| crystal | symmetry | method | calculated VBM–CBM gap [eV] |
|---|---|---|---|
| V₇Pd | I4/mmm | DFT-PBEsol | 0.00 |